First-principles data

Within DFT-PBEsol, ScHfIrCo in F4̄3m (biaxial ε∥ = -2%, (110) plane) is found to have a volume of 15.6 Å³ per atom.